crystal; space group; method; lowest q = 0 optical phonon frequency ν_opt (minus sign if imaginary) [cm-1]
ZnSrBaP₂; No. 36; SevenNet-l3i5 (machine-learned potential); 53.96